Calculated properties

MgAl2Se4 (R-3m) | DD-RSH-CAM with spin-orbit coupling | calculated DD-RSH-CAM minimum direct gap minus fundamental gap 0.00 eV
orthorhombic caesium zirconate (Cs2ZrO3) (Cmcm, No. 63) | DD-RSH-CAM with spin-orbit coupling | calculated DD-RSH-CAM minimum direct gap minus fundamental gap 0.00 eV
orthorhombic CdAlSbS (Pca21, No. 29) | DD-RSH-CAM with spin-orbit coupling | calculated DD-RSH-CAM minimum direct gap minus fundamental gap 0.00 eV
monoclinic Cu2ZnGeTeS3 (Cm, No. 8) | DD-RSH-CAM with spin-orbit coupling | calculated DD-RSH-CAM minimum direct gap minus fundamental gap 0.00 eV
orthorhombic Mg2CdSeS2 (Cmc21, No. 36) | DD-RSH-CAM with spin-orbit coupling | calculated DD-RSH-CAM minimum direct gap minus fundamental gap 0.00 eV
monoclinic hafnium dioxide (P21/c, No. 14) | DD-RSH-CAM with spin-orbit coupling | calculated DD-RSH-CAM minimum direct gap minus fundamental gap 0.08 eV
orthorhombic BaYAgSe3 (Cmcm, No. 63) | DD-RSH-CAM with spin-orbit coupling | calculated DD-RSH-CAM minimum direct gap minus fundamental gap 0.35 eV
SnI4 (P21/c) | DD-RSH-CAM with spin-orbit coupling | calculated DD-RSH-CAM minimum direct gap minus fundamental gap 0.06 eV
triclinic Mg2CdZn2S5 (P1, No. 1) | DD-RSH-CAM with spin-orbit coupling | calculated DD-RSH-CAM minimum direct gap minus fundamental gap 0.00 eV
wurtz-kesterite Ag2ZnSiS4 | DD-RSH-CAM with spin-orbit coupling | calculated DD-RSH-CAM minimum direct gap minus fundamental gap 0.13 eV
orthorhombic Cs2Ag2ZrTe4 (C222, No. 21) | DD-RSH-CAM with spin-orbit coupling | calculated DD-RSH-CAM minimum direct gap minus fundamental gap 0.37 eV
zinc aluminate spinel | DD-RSH-CAM with spin-orbit coupling | calculated DD-RSH-CAM minimum direct gap minus fundamental gap 0.00 eV